Calculations on NaMoO<sub>2</sub>(BrO<sub>4</sub>) in P2<sub>1</sub>2<sub>1</sub>2, No. 18 with r2SCAN+rVV10 yield a calculated energy band gap of 2.84 eV.